First-principles data

According to r²SCAN, YCuP (yttrium copper phosphide) [P6₃/mmc] has a modulus of rigidity of 81 GPa and an E-modulus of 199 GPa.

According to r2SCAN+rVV10, N₂H₈I₄ [C2/m] has a magnetic moment of 0.00 μB/atom.

At the r²SCAN level, Zr₅IrSb₃ (zirconium iridium antimonide) [P6₃/mcm] shows a ratio of the DOS at EF to the average DOS on the fuller side of 1.17 and a fuller-side mean DOS ⟨N(E)⟩ of 0.70 per eV per atom.

According to r2SCAN+rVV10, vanadium phosphorus triselenide [C2/m] has a density of 4.71 g/cm^3 and a cohesive energy of 3.92 eV per atom.